Computed values

compound	space group	case	theory	remark	result
an extra Ni atom in amorphous Si4O5N2	-	charge 0, mean over cells	DFT-r2SCAN	a learned potential made the glass	Bader charge of Ni at the start of migration 0.13 e; total spin magnetic moment at the initial NEB endpoint 0.0 μ_B; distance from Ni to its nearest atom at the start of migration 1.84 Å; host strain energy at the start of the migration path 2.10 eV
hexagonal hafnium diboride (HfB₂)	P6/mmm	point defect Ni_B	DFT-r2SCAN	-	partial charge on nickel from Bader analysis -1.04 e; local magnetic moment on Ni 0 μ_B; V_rel 8.9 Å3; minimum Ni-B distance 1.93 Å